RS-DDH gives Ca₃In₂O₆ [No. 139] (at 6 GPa) a calculated band gap of 3.26 eV.
r²SCAN gives TaMo₅W₃ [No. 44] a volume of 16.0 Å³/atom.
SevenNet-0 (machine-learned potential) predicts that CsNaVF2Br4 [I-4m2] has a volume of 30.7 Å³/atom.
GGA-PBEsol predicts that Al₄S₄SeTe [No. 12] (in the unit cell of Ga₄S₄SeTe) has a density of states within about 0.2 eV of the Fermi level of 0.207 states/eV per atom.